Simulation summary

Formula & Symmetry & System & Theory & Remark & Result \\
\hline
Hf₂ZrSe₆ & C2/m, No. 12 & holes in the valence band & HSE06 + SOC & - & highest power factor over relaxation time (with a coefficient of at least 100 microvolt per K, 300 K) 5.2 ×10¹⁰ W/(m K² s) \\
LaYCu₂O₄ & P3̄m1, No. 164 & holes in the valence band & r2SCAN + SOC & - & highest power factor over relaxation time (300 K) 30 ×10¹⁰ W/(m K² s); highest power factor over relaxation time (600 K) 41 ×10¹⁰ W/(m K² s); highest power factor over relaxation time (900 K) 40 ×10¹⁰ W/(m K² s) \\
BaPdTe & I41md & holes & r2SCAN + SOC & The undoped crystal's own electrons and holes change the coefficient by 10 μV/K or more up to 10¹⁸ per cm³ at 600 K and up to 10¹⁹ at 900 K, and the second set's often at heavier doping and lower temperature too. Those values hang on the gap, and on giving electrons and holes the same relaxation time. r2SCAN usually makes a gap too narrow. HSE06 gives these bands a gap of 1.08 eV & highest power factor over relaxation time (300 K) 20 ×10¹⁰ W/(m K² s); highest power factor over relaxation time (600 K) 49 ×10¹⁰ W/(m K² s); highest power factor over relaxation time (900 K) 70 ×10¹⁰ W/(m K² s) \\
Ca5Al2P6 & Pbam & electrons & HSE06 + SOC & - & highest power factor over relaxation time (300 K) 7.3 ×10¹⁰ W/(m K² s); highest power factor over relaxation time (600 K) 16 ×10¹⁰ W/(m K² s); highest power factor over relaxation time (900 K) 23 ×10¹⁰ W/(m K² s) \\
Cu₂HgSnTeSe₃ & Cm, No. 8 & electron carriers & r2SCAN + SOC & The undoped crystal's own electrons and holes change the coefficient by 10 μV/K or more up to 10¹⁹ per cm³ at 300 K, up to 10¹⁹ at 600 K and up to 10²⁰ at 900 K, and the second set's often at heavier doping and lower temperature too. Those values hang on the overlap, and on giving electrons and holes the same relaxation time. r2SCAN can close a real gap & highest power factor over relaxation time (with a coefficient of at least 100 microvolt per K, 900 K) 15 ×10¹⁰ W/(m K² s) \\
Ba₃ZrTi₂O₉ & P3̄m1, No. 164 & electron carriers & HSE06 + SOC & - & highest power factor over relaxation time (with a coefficient of at least 100 microvolt per K, 300 K) 23 ×10¹⁰ W/(m K² s) \\
YBiO₃ & C2/m, No. 12 & electron carriers & HSE06 + SOC & - & highest power factor over relaxation time (300 K) 8.6 ×10¹⁰ W/(m K² s); highest power factor over relaxation time (600 K) 21 ×10¹⁰ W/(m K² s); highest power factor over relaxation time (900 K) 36 ×10¹⁰ W/(m K² s) \\
LaCoC₂ & Cc, No. 9 & electron carriers & r2SCAN + SOC & The undoped crystal's own electrons and holes change the coefficient by 10 μV/K or more up to 10²⁰ per cm³ at 300 K, up to 10²¹ at 600 K and up to 10²¹ at 900 K, and the second set's often at heavier doping and lower temperature too. Those values hang on the gap, and on giving electrons and holes the same relaxation time. r2SCAN usually makes a gap too narrow. HSE06 gives these bands a gap of 0.31 eV & highest power factor over relaxation time (300 K) 18 ×10¹⁰ W/(m K² s); highest power factor over relaxation time (600 K) 35 ×10¹⁰ W/(m K² s); highest power factor over relaxation time (900 K) 29 ×10¹⁰ W/(m K² s) \\
Sr4Hf3O10 & I4/mmm & holes & HSE06 + SOC & - & highest power factor over relaxation time (300 K) 13 ×10¹⁰ W/(m K² s); highest power factor over relaxation time (600 K) 29 ×10¹⁰ W/(m K² s); highest power factor over relaxation time (900 K) 39 ×10¹⁰ W/(m K² s) \\
Li2TeO3 & C2/c & holes & HSE06 + SOC & - & highest power factor over relaxation time (300 K) 10 ×10¹⁰ W/(m K² s); highest power factor over relaxation time (600 K) 15 ×10¹⁰ W/(m K² s); highest power factor over relaxation time (900 K) 16 ×10¹⁰ W/(m K² s) \\
CuIn3P2Te2 & P-4m2 & holes & HSE06 + SOC & - & highest power factor over relaxation time (300 K) 5.7 ×10¹⁰ W/(m K² s); highest power factor over relaxation time (600 K) 20 ×10¹⁰ W/(m K² s); highest power factor over relaxation time (900 K) 37 ×10¹⁰ W/(m K² s) \\
Ag₂GeSiTe₄ & Fmm2, No. 42 & electron carriers & r2SCAN + SOC & The undoped crystal's own electrons and holes change the coefficient by 10 μV/K or more up to 10¹⁸ per cm³ at 300 K, up to 10¹⁹ at 600 K and up to 10¹⁹ at 900 K, and the second set's often at heavier doping and lower temperature too. Those values hang on the gap, and on giving electrons and holes the same relaxation time. r2SCAN usually makes a gap too narrow. HSE06 gives these bands a gap of 0.41 eV & highest power factor over relaxation time (300 K) 16 ×10¹⁰ W/(m K² s); highest power factor over relaxation time (600 K) 49 ×10¹⁰ W/(m K² s); highest power factor over relaxation time (900 K) 81 ×10¹⁰ W/(m K² s) \\
RbNdO2 & R-3m & electrons & HSE06 & - & highest power factor over relaxation time (300 K) 11 ×10¹⁰ W/(m K² s); highest power factor over relaxation time (600 K) 30 ×10¹⁰ W/(m K² s); highest power factor over relaxation time (900 K) 58 ×10¹⁰ W/(m K² s) \\
zinc blende BP & - & electron carriers & r2SCAN + SOC & - & highest power factor over relaxation time (300 K) 20 ×10¹⁰ W/(m K² s); highest power factor over relaxation time (600 K) 50 ×10¹⁰ W/(m K² s); highest power factor over relaxation time (900 K) 89 ×10¹⁰ W/(m K² s) \\
Ba₂Ca(PO₄)₂ & C2/m, No. 12 & electron carriers & r2SCAN + SOC & - & highest power factor over relaxation time (300 K) 3.4 ×10¹⁰ W/(m K² s); highest power factor over relaxation time (600 K) 9.2 ×10¹⁰ W/(m K² s); highest power factor over relaxation time (900 K) 16 ×10¹⁰ W/(m K² s) \\
CaLaCuSe₂S & Cmcm, No. 63 & holes in the valence band & r2SCAN + SOC & - & highest power factor over relaxation time (with a coefficient of at least 100 microvolt per K, 300 K) 10 ×10¹⁰ W/(m K² s) \\